First-principles data

## MoOCl₄* dissociation to MoOCl₃* + Cl* on Cl/Mo(110) with an initial coverage of 5.3 Cl atoms/nm², supercell area of 1.12 nm²
optB88-vdW//rev-vdW-DF2 results
remark: this method puts whole depositions too far uphill; the layer rearranges into a higher form than its reference, and a lower one may exist; it may split as it lands
ΔE of reaction with adsorbates at infinite separation: -0.54 eV

## I atom transfer from adsorbed SiCl₂I to the Si-terminated C54-TiSi₂(111) surface, leaving SiCl₂*
optB88-vdW//rev-vdW-DF2 results
remark: not checked against measurements
ΔE of reaction with adsorbates at infinite separation: -0.12 eV

## surface reaction C₂H₄_ads → CH₂CH_ads + H_ads on single-crystal Cu(111)
optB88-vdW//rev-vdW-DF2 results
remark: not checked against measurements
ΔE of reaction with adsorbates at infinite separation: 0.75 eV

## H-covered Si(110) with one adatom bound to each topmost Si, etch step F2(g) → F (on a further H) + F (on the site's own Si), with the surface's Si-Si (the named bond) and Si-H parted, which frees HF (the first reaction of F2 near the Si-Si back bond of (*Si)(*SiH)2SiF), cell area 1.25 nm²
rev-vdW-DF2//r2SCAN+rVV10 results
remark: not checked against measurements
product energy minus the sum of the isolated reactant energies: -5.89 eV

## bare W(110), reaction Mo(CO)6 → Mo(CO)5* + CO* at a full inhibitor layer of N,N-dimethylaniline (bound by PhNMe2 → C8H10N* + ½ H2; 2.0 per nm²), less one molecule per cell,, 1.48 nm² cell
r2SCAN+rVV10 results
remark: not checked against measurements; other bonds change too
reaction energy before product desorption, relative to the separated reactants: -5.46 eV

## Mo(HCl)(NH₂)Cl₃* → Mo(NH₂)Cl₃* + HCl* on the Mo/N-terminated β-Mo₂N(001) surface
optB88-vdW//rev-vdW-DF2 results
remark: this method puts whole depositions too far uphill
ΔE of reaction with adsorbates at infinite separation: -0.06 eV

## elementary step cyclo[C(CH₃)N(CH₃)SiHN(CH₃)]* → cyclo[C(CH₃)N(CH₃)SiN(CH₃)]* + H* on the Ir(111) surface
RPBE//rev-vdW-DF2 results
remark: not checked against measurements
ΔE of reaction with adsorbates at infinite separation: 0.31 eV

## surface reaction CH₃C(CH₂)CC(CH₂)CH₃_ads → CH₃C(CH)CC(CH₂)CH₃_ads + H_ads on single-crystal Ru(10-11)
r2SCAN+rVV10//rev-vdW-DF2 results
remark: not checked against measurements
ΔE of reaction with adsorbates at infinite separation: -0.66 eV

## reaction Ti(N(CH3)2)3(Cp)* → Ti(N(CH3)2)2(Cp)* + N(CH3)2* on N/Ti-terminated TiN(100)
r2SCAN+rVV10//rev-vdW-DF2 results
remark: this method puts whole depositions too far uphill
ΔE of reaction with adsorbates at infinite separation: -1.88 eV

## GaN(0001), with three Cl for every four top Ga atoms, etch step *GaCl2 + *N + HF(g) + HF(g) → *GaCl2-F + *N-H + HF(g) (HF splitting its H-F bond over GaCl2 and N, with a second HF as the proton's relay), 1.05 nm² supercell
r2SCAN+rVV10 results
remark: not checked against measurements; other bonds change too; the polar slab has an unscreened field
best-site net reaction energy including product desorption, relative to the separated reactants: 0.31 eV

## a-SiO₂ with OH:Si = 1:6 (Si₃₆O₇₅H₆ cell), reaction Si-O + NH3 → Si-NH2 + H-O of one molecule with one Si-O bond, breaking one 1.63 Å bond, chosen for its low saddle-point energy, between an attacked Si with 4 O ligands and a leaving O linking 2 Si at an angle of 138°
PBE0-D3(BJ) on r2SCAN+rVV10 geometries results
remark: the same calculation in r2SCAN+rVV10 missed its lab check on reaction energies; the glass is a bond-switching model
product-state energy with the free molecule plus empty glass as the zero of energy (negative = more stable): -0.04 eV

## amorphous Al2O3 with 7.2 OH per nm², reaction [C2H3O2]* + MoCp2H2 → H* + [C2H3O2]MoH(C5H5)2* (MoCp2H2 = bis(cyclopentadienyl)dihydridomolybdenum) at a full inhibitor layer of acetic acid (bound by AcOH + OH* → C2H3O2* + H2O; 5.4 per nm²), 1.11 nm² cell
rev-vdW-DF2//r2SCAN+rVV10 results
remark: not checked against measurements; one patch of a glass that a learned potential made; other bonds change too; the reference layer relaxed to a lower form; the slab has a lower form
reaction energy before product desorption, relative to the separated reactants: 1.45 eV

## NH₂/NH-terminated amorphous Si₃N₄ (4.3 NH₂/nm², 4.3 NH/nm²), reaction Ru(tmm)(CO)3 → Ru(tmm)(CO)2* + CO (Ru(tmm)(CO)3 = tricarbonyl(trimethylenemethane)ruthenium) at a full inhibitor layer of HCOOH (bound by HCOOH + NH2* → CHO2* + NH3; 4.3 per nm²), less one molecule per cell,, surface cell area 1.16 nm²
optB88-vdW//r2SCAN+rVV10 results
remark: not checked against measurements; its edge-sharing tetrahedra may be unusually reactive; one patch of a glass that a learned potential made; the slab has a lower form
reaction energy before product desorption, relative to the separated reactants: 0.36 eV

## amorphous HfO₂ with 6.7 OH/nm², reaction O-H* + Hf(NMe2)4 → O-Hf(NMe2)3* + HNMe2 (Hf(NMe2)4 = tetrakis(dimethylamido)hafnium) at a full inhibitor layer of butylamine (bound by BuNH2 + OH* → C4H10N* + H2O; 4.2 per nm²), surface cell area 1.19 nm²
rev-vdW-DF2//r2SCAN+rVV10 results
remark: not checked against measurements; a surface atom is drawn up, over an unknown barrier; one patch of a glass that a learned potential made
reaction energy before product desorption, relative to the separated reactants: 1.31 eV
ΔE_rxn (separated reactants → separated products): 1.13 eV

## hydrogenated amorphous silicon carbonitride (a-SiCN:H, 39 at.% H, Si₃₆N₂₂C₂₈H₅₄ cell), reaction Si-N + HF → Si-F + H-N of one molecule with one Si-N bond, breaking one 1.79 Å bond picked to give a low-energy product, where the target Si has 4 bonds to N and the outgoing N has 3 to Si, the breaking one meeting the others at 112° and 127°
r2SCAN on r2SCAN+rVV10 geometries results
remark: the same calculation in r2SCAN+rVV10 missed its lab check on reaction energies; the glass is a bond-switching model; the molecule splits at another bond first
product-state energy with the free molecule plus empty glass as the zero of energy (negative = more stable): -2.14 eV

## the reaction SiFI* → SiF* + I* on Si-terminated MnP-type RhSi(011) (axes b < a < c)
RPBE//rev-vdW-DF2 results
remark: not checked against measurements
ΔE of reaction with adsorbates at infinite separation: 0.09 eV

## O-O bond scission in adsorbed O₂ to give 2 O* on Rh(111) precovered by 6.0 O nm⁻², supercell area of 1.01 nm²
rev-vdW-DF2 results
remark: not checked against measurements
ΔE of reaction with adsorbates at infinite separation: -1.97 eV

## CH₃NC(CH₃)NCH₂* dissociation into CH₃CNCH₃* and CH₂N* on the Al/Sc-terminated Al₃Sc(111) surface
RPBE//rev-vdW-DF2 results
remark: not checked against measurements
ΔE of reaction with adsorbates at infinite separation: -0.06 eV

## amorphous SiO₂ with 4.1 OH/nm², reaction C2H3O2* + H2O → AcOH + OH* at a full inhibitor layer of acetic acid (bound by AcOH + OH* → C2H3O2* + H2O; 3.4 per nm²), surface cell area 1.45 nm²
rev-vdW-DF2//r2SCAN+rVV10 results
remark: r2SCAN+rVV10 missed its lab check on layers' densities and losses; one patch of a glass that a learned potential made; the slab has a lower form
reaction energy before product desorption, relative to the separated reactants: -0.47 eV
ΔE_rxn (separated reactants → separated products): 0.10 eV
energy of desorption of the volatile product: 0.57 eV

## otherwise unpassivated In₀.₅Ga₀.₅As(110) surface, reaction CH3* + H* → CH4(g) (recombinative desorption) at two bonded surface atoms (Ga-CH3 and As-H), 1.46 nm² supercell
ωB97M-V//r2SCAN+rVV10 results
remark: not checked against measurements; one random arrangement of the alloy
reaction energy to the separated products: -0.17 eV
ΔE_r to the adsorbed product state, prior to desorption: -0.37 eV
energy required to desorb the gaseous product: 0.20 eV

## amorphous TiO₂ with 4.1 OH/nm², reaction [C4H9S]* + Ru(tmm)(CO)3 → [C4H9S]Ru(tmm)(CO)2* + CO (Ru(tmm)(CO)3 = tricarbonyl(trimethylenemethane)ruthenium) at a full inhibitor layer of butanethiol (bound by BuSH + OH* → C4H9S* + H2O; 2.7 per nm²), less one molecule per cell,, surface cell area 1.46 nm²
HSE06-D3(BJ)//r2SCAN+rVV10 results
remark: not checked against measurements; one patch of a glass that a learned potential made
reaction energy before product desorption, relative to the separated reactants: -0.12 eV
ΔE_rxn (separated reactants → separated products): 0.09 eV

## reaction Ir(Me-amd)(CO)2* → Ir(CH3NC(CH2)NCH3)(CO)2* + H* on Si-terminated IrSi(011) (axes b < a < c), Me-amd: N,N'-dimethylacetamidinate
rev-vdW-DF2 results
remark: this method puts whole depositions too far uphill
ΔE of reaction with adsorbates at infinite separation: 0.12 eV

## amorphous InGaZnO4 with 6.9 OH per nm², etch step HBr(g) → Br (held as an anion, near the surface but with no covalent bond to it) + H (on 1 O) (HBr splitting its H-Br bond, starting over Ga and O), 1.16 nm² cell
rev-vdW-DF2//r2SCAN+rVV10 results
remark: not checked against measurements; one patch of a glass that a learned potential made; the surface is metastable, as it has a lower form
reaction energy with the separated reactants as the zero of energy: -1.13 eV

## p(2×2) asymmetric-dimer structure of clean Si₀.₅Ge₀.₅(100), reaction PH3 → PH2* + H*, surface cell area 1.22 nm²
rev-vdW-DF2//r2SCAN+rVV10 results
remark: not checked against measurements; one random arrangement of the alloy
reaction energy before product desorption, relative to the separated reactants: -1.35 eV